low-density amorphous SiO$_2$ network, one NH3 molecule, static, min.-energy site, 1 cell, d(center–nearest atom) = 2.39 Å in pristine glass, min. contact d(N···Si) = 1.98 Å / r²SCAN+rVV10 (remark: the glass is a bond-switching model) / harmonic wavenumber of the guest with the glass held still (highest mode) 3540 cm-1 / harmonic wavenumber of the guest with the glass held still (2nd highest mode) 3530 cm-1 / harmonic wavenumber of the guest with the glass held still (3rd highest mode) 3430 cm-1 / harmonic wavenumber of the guest with the glass held still (4th highest mode) 1640 cm-1 / harmonic wavenumber of the guest with the glass held still (5th highest mode) 1630 cm-1 / harmonic wavenumber of the guest with the glass held still (6th highest mode) 1330 cm-1
amorphous SiOCN containing 11 atomic percent hydrogen (modeled as Si$_{40}$O$_{40}$N$_{18}$C$_{10}$H$_{14}$), one CH4 molecule, at one cell's bottleneck, in a ring of 8 Si, 1 C, 2 N and 5 O atoms, centred 2.04 Å from the nearest atom of the undisturbed glass, closest contact H to H 1.89 Å, at the transition state / r²SCAN+rVV10 (remark: the glass is a bond-switching model) / harmonic wavenumber of the guest with the glass held still (7th highest mode) 1350 cm-1 / harmonic wavenumber of the guest with the glass held still (8th highest mode) 1340 cm-1 / harmonic wavenumber of the guest with the glass held still (9th highest mode) 1320 cm-1 / harmonic wavenumber of the guest with the glass held still (10th highest mode) 540 cm-1 / harmonic wavenumber of the guest with the glass held still (11th highest mode) 340 cm-1 / harmonic wavenumber of the guest with the glass held still (12th highest mode) 320 cm-1